First-principles data

When CdIn2SnAs4 (space group #121) is calculated with HSE06 + spin-orbit coupling, the m_h* in the heaviest direction is 0.48 m_0, the hole density-of-states effective mass is 0.38 m_0 and the valence band effective density of states N_v at room temperature is 5.9e+18 cm⁻³.

When As2Se3 (arsenic selenide) (space group #12) is calculated with HSE06 + spin-orbit coupling, the m_h* in the heaviest direction is 1.6 m_0, the hole density-of-states effective mass is 2.3 m_0 and the valence band effective density of states N_v at room temperature is 8.9e+19 cm⁻³.

We ran DFT-HSE06 on In6Se7 (space group #11) and found that its m_h* in the heaviest direction is 0.69 m_0, its hole density-of-states effective mass is 0.36 m_0 and its valence band effective density of states N_v at room temperature is 5.5e+18 cm⁻³.

When Cu3AsSe2S2 (space group #5) is calculated with HSE06 + spin-orbit coupling, the m_h* in the heaviest direction is 1.0 m_0, the hole density-of-states effective mass is 0.67 m_0 and the valence band effective density of states N_v at room temperature is 1.4e+19 cm⁻³.

We ran HSE06 + spin-orbit coupling on Cu2HgGeTeSe3 (space group #8) and found that its m_h* in the heaviest direction is 1.0 m_0, its hole density-of-states effective mass is 0.43 m_0 and its valence band effective density of states N_v at room temperature is 7.1e+18 cm⁻³.

When BiSiTe3 (space group R-3) is calculated with HSE06 + spin-orbit coupling, the m_h* in the heaviest direction is 0.38 m_0, the hole density-of-states effective mass is 0.27 m_0 and the valence band effective density of states N_v at room temperature is 3.5e+18 cm⁻³.

We ran DFT-HSE06 on rutile-type ruthenium(IV) oxide and found that its m_h* in the heaviest direction is 1.6 m_0, its hole density-of-states effective mass is 1.5 m_0 and its valence band effective density of states N_v at room temperature is 4.8e+19 cm⁻³.

We ran HSE06 + spin-orbit coupling on kesterite Cu2ZnGeTe4 and found that its m_h* in the heaviest direction is 0.38 m_0, its hole density-of-states effective mass is 0.48 m_0 and its valence band effective density of states N_v at room temperature is 8.2e+18 cm⁻³.

When TiRu7O16 (space group #71) is calculated with DFT-HSE06, the m_h* in the heaviest direction is 2.8 m_0, the hole density-of-states effective mass is 1.5 m_0 and the valence band effective density of states N_v at room temperature is 4.6e+19 cm⁻³.

We ran DFT-HSE06 on CrV2S4 (space group #12) and found that its m_h* in the heaviest direction is 1.2 m_0, its hole density-of-states effective mass is 0.88 m_0 and its valence band effective density of states N_v at room temperature is 2.1e+19 cm⁻³.

When Bi4MnS7 (space group C2/m) is calculated with DFT-HSE06, the m_h* in the heaviest direction is 1.6 m_0, the hole density-of-states effective mass is 1.5 m_0 and the valence band effective density of states N_v at room temperature is 4.7e+19 cm⁻³.

When tetragonal cobalt(II) selenide (space group #129) is calculated with DFT-HSE06, the m_h* in the heaviest direction is 0.34 m_0, the hole density-of-states effective mass is 0.28 m_0 and the valence band effective density of states N_v at room temperature is 3.8e+18 cm⁻³.

We ran DFT-HSE06 on Ba2Zn2F9 (space group Pnma) and found that its m_h* in the heaviest direction is 36 m_0, its hole density-of-states effective mass is 5.9 m_0 and its valence band effective density of states N_v at room temperature is 3.6e+20 cm⁻³.

We ran DFT-HSE06 on Si2Se (space group #63) and found that its m_h* in the heaviest direction is 2.3 m_0, its hole density-of-states effective mass is 0.54 m_0 and its valence band effective density of states N_v at room temperature is 9.9e+18 cm⁻³.

When IrF4 (iridium tetrafluoride) (space group #43) is calculated with DFT-HSE06, the m_h* in the heaviest direction is 43 m_0, the hole density-of-states effective mass is 12 m_0 and the valence band effective density of states N_v at room temperature is 1.1e+21 cm⁻³.

We ran DFT-HSE06 on ScIrO4 (space group #14) and found that its m_h* in the heaviest direction is 19 m_0, its hole density-of-states effective mass is 9.9 m_0 and its valence band effective density of states N_v at room temperature is 7.8e+20 cm⁻³.